Calculated properties

Y2Au3Si (Fmmm)
functional: DFT-r2SCAN
energy of formation: -0.86 eV per atom

La3Rh2Ga2 (Pbcm)
functional: DFT-r2SCAN
energy of formation: -0.82 eV per atom

CsGaCrF6 (Imma, #74)
functional: r2SCAN+U
energy of formation: -2.94 eV per atom

SrAu9Sn2 (R-3m)
functional: DFT-r2SCAN
energy of formation: -0.21 eV per atom

Ca2In6Sn (P-3m1, #164)
functional: DFT-r2SCAN
energy of formation: -0.32 eV per atom

Hf2W2C3 (C2/m)
functional: DFT-r2SCAN
energy of formation: -0.58 eV per atom

AgTiPS5 (P-1, #2)
functional: r2SCAN+rVV10
energy of formation: -0.72 eV per atom

body-centered cubic Li
functional: DFT-r2SCAN
energy of formation: 0.00 eV per atom